HSE06 hybrid DFT predicts that CsSrI3 (Cmcm) has an E_f of -1.9 eV per atom.

DFT (PBEsol) gives CdF2H2O2Zn (Pm) an E_f of -1.6 eV per atom.

rVV10 gives S6TiZr (Pm) an E_f of -1.2 eV per atom.

MACE-MPA-0 (machine-learned potential) gives Sc2TiAlC (P4/mmm) an E_f of -0.6 eV per atom.

AM05 predicts that Al4As2NP (R3m) (remark: doubtful: it includes the strain energy of another functional's geometry) has an E_f of -0.4 eV per atom.

DFT (PBEsol) gives Ag2CuPd (I4/mmm) an E_f of 0.0 eV per atom.

DFT (PBEsol) gives Ge3SiTa4Zr4 (I4mm) an E_f of -0.7 eV per atom.

DFT (PBEsol) predicts that Sc4RuIr3 (Im-3m) has an E_f of -0.9 eV per atom.

HSE06 hybrid DFT predicts that CdS4TeZn4 (R3m) has an E_f of -0.8 eV per atom.

HSE06 hybrid DFT predicts that Ge2NbSc2Ti (P-4m2) (remark: doubtful: it includes the strain energy of another functional's geometry) has an E_f of -0.8 eV per atom.

optB88-vdW predicts that S2SeTeZn4 (I-4) has an E_f of -0.7 eV per atom.

PET-OMAD-S (machine-learned potential) predicts that Tl2SnZn2Te4 (C2/m) has an E_f of -0.3 eV per atom.

DFT (PBEsol) predicts that GaLi2S4Tl (I-4) has an E_f of -0.9 eV per atom.

r2SCAN meta-GGA gives HfNbPd4 (Pmmm) an E_f of -0.6 eV per atom.

vdW-DF3-opt1 predicts that Ba2NaSr (P4mm) has an E_f of 0.0 eV per atom.

DFT (PBEsol) predicts that ZrV2GaN (Cmcm) has an E_f of -0.8 eV per atom.

HSE06 hybrid DFT gives MnPd5 (Cmmm) an E_f of -0.4 eV per atom.

r2SCAN+SOC predicts that Cd2HgMg3Se6 (P3m1) has an E_f of -1.0 eV per atom.

DFT (PBEsol) predicts that CdHg2ZnTe4 (P-4m2) has an E_f of -0.3 eV per atom.

r2SCAN meta-GGA predicts that AgIn3Sr2 (Cm) has an E_f of -0.5 eV per atom.

r2SCAN meta-GGA predicts that S3SeSn2 (P-3m1) (remark: doubtful: it includes the strain energy of another functional's geometry) has an E_f of -0.5 eV per atom.

DFT (PBEsol) gives Sr2LuBiO6 (Fm-3m) an E_f of -2.4 eV per atom.

HSE06 hybrid DFT predicts that Bi2Sc2AlN5 (R3m) has an E_f of -0.5 eV per atom.

DFT (PBEsol) gives AlNiZn (Pmmm) an E_f of -0.3 eV per atom.

r2SCAN meta-GGA gives Cu2IrAg (P4/mmm) an E_f of 0.2 eV per atom.

DFT (PBEsol) predicts that CdHgSTe (Cm) has an E_f of -0.3 eV per atom.

DFT-LDA predicts that CoP2RhSr (I-4m2) has an E_f of -1.0 eV per atom.

PET-OMAD-S (machine-learned potential) predicts that AlAsSZn (R3m) has an E_f of -0.6 eV per atom.

PET-OMat-S (machine-learned potential) predicts that AlFeMn (P4/nmm) has an E_f of -0.3 eV per atom.

DFT (PBEsol) gives CuMnNi2 (C2/c) (remark: not the ground state) an E_f of 0.1 eV per atom.

PET-OMAD-S (machine-learned potential) gives TiPtPd2 (P4/mmm) an E_f of -0.8 eV per atom.

HSE06 hybrid DFT gives AlLa2 (C2/c) (remark: doubtful: it includes the strain energy of another functional's geometry) an E_f of -0.2 eV per atom.